Computed values

crystal	symmetry	case	functional	remark	result
oxygen vacancy, low-density amorphous InGaZnO4, 4.75 g/cc	-	sample-averaged, Fermi level at the conduction band minimum (n-type limit), ½O2 reference	DD-PBE0	a learned potential made the glass; not checked against measurements	formation energy at the most stable site in charge state +2 4.09 eV; formation energy at the most stable site in charge state 0 2.53 eV
the reaction HI* → H* + I* on Mo(110)	-	-	optB88-vdW//rev-vdW-DF2	the same calculation in rev-vdW-DF2 missed its lab check; the saddle is mainly another motion than the bond's breaking	Ea from the adsorbed reactant 0.03 eV; energy of the activated complex relative to the reactant in the gas phase -0.86 eV
gaseous 4-MeOC6H4NH2	-	name: 4-methoxyaniline	ωB97M-V//ωB97X-D3(BJ)	not checked against measurements; the ion is at best metastable	adiabatic EA (anion relaxes to weakly associated fragments) -0.59 eV; VDE of the anion (dissociated into weakly bound fragments) 2.37 eV
ZnO	P63mc	wurtzite structure, in shear on (10-10) along [0001], other stresses relaxed	r2SCAN	-	true stress in shear at 1.4% strain 0.55 GPa; true stress in shear at 3.5% strain 1.35 GPa; true stress in shear at 7% strain 2.67 GPa; true stress in shear at 10.5% strain 4.00 GPa; true stress in shear at 14% strain 5.33 GPa; true stress in shear at 17.5% strain 6.68 GPa
amorphous indium gallium zinc oxide with an atomic ratio of In:Ga:Zn = 1:3:6	-	O atom (bonded to 1 In, 1 Ga and 2 Zn; 2.99 Å from the defect) at an O vacancy holding two H (charge +2; as one H on metal and a hydroxyl; the missing O was bonded to 1 In, 1 Ga and 2 Zn; nearest metals Ga at 1.9 Å, Zn at 2.0 Å, Zn at 2.2 Å, In at 3.1 Å and Ga at 3.5 Å)	LAK on r2SCAN geometries	such values missed their lab check; a learned potential made the glass	¹⁷O QCC (C_Q) -2.11 MHz
the reaction cyclo[C(CH2CH3)CHCH(O)CHCH]* → cyclo[C(CHCH3)CHCH(O)CHCH]* + H* on Ru(10-11)	-	-	rev-vdW-DF2	this method missed its lab check	Ea from the adsorbed reactant 0.08 eV
Ce:Hf0.5Zr0.5O2 in the non-polar Pbcn phase, 6.25% Ce on cation sites	-	film constrained in plane to the (111) net of the polar phase, biaxially strained by +2%, own lowest-energy orientation, alloy modeled by one Hf15Zr15Ce2O64 SQS	r2SCAN+rVV10	-	volume per cation site 36.49 Å3; mean biaxial stress (tension positive) 3.5 GPa
zero-bias (short-circuit) FE-HfO2(001) (Pca2_1) capacitor with two SrO-terminated SrVO3(001) contacts	-	8 cation planes thick, cubic perovskite SrVO3 strained to fit the film, abrupt single-domain model, polarization counted from cubic fluorite, at the interface that the polarization points away from	r2SCAN+rVV10	not checked against measurements; the electrode is strained by up to 7.2%	areal density of O(film)–Sr(electrode) contacts 15.3 per nm²; minimum O(film)–Sr(electrode) interatomic distance d_min 2.47 angstrom; mean separation of film O and electrode Sr atoms in contact across the interface 2.50 angstrom; areal density of Hf(film)–Sr(electrode) contacts 30.6 per nm²; minimum Hf(film)–Sr(electrode) interatomic distance d_min 3.71 angstrom; mean separation of film Hf and electrode Sr atoms in contact across the interface 3.98 angstrom
reaction HOCH2CH2OH(g) + e⁻ → CH2OH⁺(g) + CH2OH(g) + 2e⁻	-	parent molecule: ethylene glycol	r2SCAN-D4//ωB97X-D3(BJ)	-	0 K thermochemical threshold energy 10.97 eV
polar orthorhombic (Pca21) ZrO2 with Gd on 6.25% of the cation sites and compensating vacancies on 1.56% of the O sites	-	(001) film at +2% biaxial strain, one quasi-random Zr30Gd2O63 cell	LDA	not checked against measurements	a lattice parameter 5.320 angstrom; unit-cell dimension along the b axis 5.143 angstrom; lattice constant c 5.004 angstrom
SiMe3(OH) adsorbed on amorphous SiO2 with 4.1 OH per nm²	-	adsorbed as the whole molecule, 0.69 per square nanometre	RPBE-D3//r2SCAN+rVV10	the same calculation in r2SCAN+rVV10 missed its lab check; one small patch, and a learned potential made the glass; the surface is metastable, as it has a lower form	adsorption energy E_ads (negative = exothermic) -1.07 eV
Co(EtCp) adsorbed on Si-terminated CoSi2(111)	-	-	rev-vdW-DF2	this method missed its lab check	formation energy (reference species: Co(s), CH4(g), H2(g)) 5.00 eV
amorphous In-Ga-Zn oxide (In:Ga:Zn = 2:3:1)	-	O atom (neighbours Ga at 1.86 Å (which has 4 O), Zn at 1.93 Å (4 O), In at 2.11 Å (4 O); 2.98 Å from the defect) at an O vacancy (charge +1; the missing O was bonded to 1 In and 2 Ga; nearest metals Ga at 1.8 Å, In at 1.9 Å, Ga at 2.8 Å, Ga at 3.2 Å and Ga at 3.6 Å)	r2SCAN	a learned potential made the glass; this form is never the stable one in HSE06	s-like net spin within the atom's PAW radius 0.006 electrons; p spin population ρp inside the atom's PAW sphere 0.061 electrons
indium monophosphide	F-43m	germanium on the phosphorus sublattice at the P-core 30° Shockley partial dislocation, Burgers vector 1/6⟨112⟩, line along ⟨110⟩, glide plane (111), core structure: glide set, with its core atoms paired along the line, one defect per 16.7 Å of line	dielectric-dependent r2SCAN hybrid on r2SCAN geometries	the same calculation in r2SCAN missed its lab check in Si; includes the potential of a charged line, which depends on the cell	Eb to the dislocation (q = -1, Eb > 0 attractive) 0.65 eV
gas-phase ligand exchange Cu(iPr-amd) + AlCl3 → CuCl + Al(iPr-amd)Cl2	-	iPr-amd: N,N'-diisopropylacetamidinate	transition-state theory with Eckart tunneling on ωB97M-V//ωB97X-D3(BJ)	not checked against measurements; in ωB97M-V at 300 °C it's limited by collisions, so only an upper bound; overstated, as the saddle lies below the reactants; the pair may be trapped as a complex	log10 k_HPL at 100 °C (k in cm³/molecule/s) -9.6; log10 k_HPL at 200 °C (k in cm³/molecule/s) -9.6; log10 k_HPL at 300 °C (k in cm³/molecule/s) -9.5; log10 k_HPL at 400 °C (k in cm³/molecule/s) -9.5
amorphous indium gallium zinc oxide with an atomic ratio of In:Ga:Zn = 4:2:3	-	O atom (bonded to 2 In and 2 Zn; 2.87 Å from the defect) at an O vacancy (charge +2; the missing O was bonded to 2 In and 2 Zn; nearest metals Zn at 2.3 Å, In at 2.5 Å, Zn at 2.6 Å, In at 3.1 Å and In at 3.3 Å)	r2SCAN	not checked against measurements; a learned potential made the glass; without the cell's charged background, about 0.2 eV higher per unit of positive charge; with the core hole its sign may differ	initial-state chemical shift of the O 1s binding energy from its mean in the defect-free film 0.46 eV; change in the atom's initial-state O 1s binding energy on introducing the defect 0.20 eV
amorphous indium-gallium oxide (1:5 In:Ga)	-	O atom (bonded to 1 In and 2 Ga; 2.66 Å from the defect) at an O vacancy (charge 0; the missing O was bonded to 4 Ga; nearest metals Ga at 1.3 Å, Ga at 1.6 Å, Ga at 2.3 Å, Ga at 2.3 Å and Ga at 3.4 Å)	LAK on r2SCAN geometries	such values missed their lab check; a learned potential made the glass	¹⁷O QCC (C_Q) -4.69 MHz
phosphosilicate glass with one P to eight Si (modelled as Si32P4O74)	-	reaction P-O + HF → P-F + H-O of one molecule with one P-O bond, at one 1.59 Å bond picked for a low product, with the attacked P bonded to 4 O, and the leaving O to 2 P at an angle of 132° to the bond	r2SCAN on r2SCAN+rVV10 geometries	the same calculation in r2SCAN+rVV10 missed its lab check on reaction energies; the glass is a bond-switching model	reaction energy relative to the gas-phase molecule and the pristine glass (negative = exothermic) -0.58 eV
AlN (wurtzite), Ca content 8.33% and Si content 8.33% of cation sites	-	biaxially strained (-2%) (0001) film, single Al40Ca4Si4N48 SQS, coherent polarization reversal through the layered hexagonal phase	r2SCAN+rVV10	this method missed its lab check; real films switch at far lower fields	homogeneous-switching coercive field from the path's steepest slope, forward 50.2 MV/cm; Ec (intrinsic, max. path slope, backward) 50.4 MV/cm
gas-phase reaction SiMe3(SMe) → SiMe3 + SMe	-	-	PBE0-D3(BJ)	not checked against measurements	ΔH_diss(298 K) of the bond 362.3 kJ mol⁻¹; molar reaction entropy Δ_rS_m at 298 K and 1 bar 164 J/(mol K)
W native oxide, modeled as a-WO3 with 4.1 OH/nm²	-	reaction Ru(tmm)(CO)3 → Ru(tmm)(CO)2* + CO (Ru(tmm)(CO)3 = tricarbonyl(trimethylenemethane)ruthenium) at a full inhibitor layer of acetic acid (bound by AcOH + OH* → C2H3O2* + H2O; 3.4 per nm²), less one molecule per cell,, supercell area 1.46 nm², p_gas = 10 Pa	transition-state theory on rev-vdW-DF2//r2SCAN+rVV10	not checked against measurements; from a constrained structure, not a true saddle; one patch of a glass that a learned potential made; with estimated vibrations	log10(k/s⁻¹) from the adsorbed state at 250 °C -4.0
carbon	Fd-3m	H_i–Vac_C complex, most stable geometry for each charge state	DD-r2SCAN	-	lowest principal value of the force dipole tensor at defect charge q = 0 (positive when it dilates the crystal) 2.7 eV; middle principal value of the elastic dipole tensor Pij at q = 0 (positive = expands the crystal) 8.1 eV; largest principal value of the elastic dipole tensor in charge state 0 (positive for lattice expansion) 11.5 eV
Al(C2H5)2I adsorbed on Al-terminated γ-TiAl(110)	-	-	r2SCAN+rVV10//rev-vdW-DF2	the same calculation in rev-vdW-DF2 missed its lab check on binding energies; some starts fell apart, so it may be short-lived; the slab's lower magnetic state isn't used	harmonic free energy of adsorption at 10 Pa and 200 °C -0.20 eV; harmonic free energy of adsorption at 10 Pa and 300 °C 0.09 eV; harmonic free energy of adsorption at 10 Pa and 400 °C 0.38 eV
tetragonal (P42/nmc) Hf0.5Zr0.5O2 co-doped with 6.25 at.% Gd and 6.25 at.% Ta (cation basis)	-	no applied stress, one SQS realization with cell contents Hf14Zr14Gd2Ta2O64	r2SCAN	not checked against measurements; the tetragonal cell has distorted in this method	pseudocubic short-axis length 5.099 angstrom; pseudocubic lattice parameter bpc, with apc ≤ bpc ≤ cpc 5.100 angstrom; largest of the three pseudocubic cell lengths 5.258 angstrom
(-111)-oriented monoclinic ZrO2 after surface hydroxylation (4.5 × 10¹⁴ OH/cm² in bridging sites)	-	O atom (in C9H17N2O3Zr; bonded to 2 O) of the adsorbed product of the step O-Zr(C5H5)(NMe2)2* + O3 → O-Zr(NMe2)2(C5H5O3)* (earlier: ZrCp(NMe2)3 binds at O-H and loses NMe2 as HNMe2), surface coverage 0.75 nm⁻²	r2SCAN on r2SCAN+rVV10 geometries	the product may have lower forms	Q_Bader of O (ground state) -0.05 e
the aqueous oxidation of the Si-Si bond of SiH2-SiH2 in the ring SiH2(SiH2)3 (a cluster model of amorphous silicon) by H2O2	-	3 further explicit waters, etchant at 1 mol/L, an alternative to the lowest path found, multistep oxidation	ωB97M-V/SMD//B3LYP-D4	this method missed its lab check	activation free energy at 25 °C (largest rise from the reactants or any earlier minimum) 117.0 kJ mol⁻¹
nickel monoaluminide	Pm-3m	Ti_Ni, chemical-potential range limited by precipitation of the pure elements or by vacancies forming spontaneously, without other compounds as competing phases	optB86b-vdW on r2SCAN geometries	not checked against measurements	solution energy of Ti under Ni-rich conditions, relative to bulk Ti 1.88 eV; solution energy of Ti under Al-rich conditions, relative to bulk Ti 0.81 eV
an O vacancy near the interface of SiO2 on Si(001) (model 3)	-	5.6 Å into the amorphous SiO2 from interface 1, at a site bonded to 2 Si	HSE06	one site in one model; one charge is only metastable; this method missed its lab check; includes rebonding	total mass-weighted displacement, +2/0 22.0 amu^½ Å
an interstitial H2 molecule in amorphous Ga-Zn oxide (Ga:Zn = 1:5)	-	Fermi level at the conduction band minimum, against H2 gas	HSE06 (relaxed in HSE06)	a learned potential made the glass; not checked against measurements	std. dev. of E_form among sites neighboring voids where H2 does not dissociate (charge 0) 0.10 eV
Si2N2O	Cmc21	O on N's site next to O on N's site, charge -2	r2SCAN	the vacancy's electrons may be shared out unevenly	net atomic charge from Bader analysis for one O atom 0.7 Å from the center of the defect -1.60 e; net atomic charge from Bader analysis for one Si atom 1.3 Å from the center of the defect 1.96 e; net atomic charge from Bader analysis for one Si atom 1.6 Å from the center of the defect 3.18 e; net atomic charge from Bader analysis for one O atom 1.9 Å from the center of the defect -1.62 e; net atomic charge from Bader analysis for one N atom 2.3 Å from the center of the defect -2.28 e; net atomic charge from Bader analysis for one O atom 2.3 Å from the center of the defect -1.64 e
amorphous HfO2 with 6.7 OH per 100 Å² of surface	-	full inhibitor layer of 1,2-ethanedithiol (bound by ethanedithiol + OH* → C2H5S2* + H2O), 1.19 nm² supercell, coverage of 3.3 molecules/nm²	rev-vdW-DF2//r2SCAN+rVV10	r2SCAN+rVV10 missed its lab check on layers' densities and losses; one patch of a glass that a learned potential made; the full layer is unfavourable at 200 °C and 100 Pa	mean ΔEr per molecule -0.14 eV; ΔE for re-adding the most weakly bound molecule to the layer 0.22 eV
AlN(0001) with 3/4 ML NH2 and 1/4 ML NH3 on the top-layer Al atoms	-	bis(cyclopentadienyl)dimethylhafnium adsorbed, 1.00 nm² surface unit cell	transition-state theory on rev-vdW-DF2//r2SCAN+rVV10	not checked against measurements; the polar slab has an unscreened field	Arrhenius E_des for intact molecular desorption at 250 °C 0.48 eV; 150 °C rate constant for desorption as the intact molecule, as log10(k/s⁻¹) 11.5; 250 °C rate constant for desorption as the intact molecule, as log10(k/s⁻¹) 12.6